When CaMgTl2Al (space group I-4m2) is calculated with MACE-MPA-0 (machine-learned potential), the elastic stiffness coefficient c44 is 9.46 GPa and the ν_VRH is 0.416.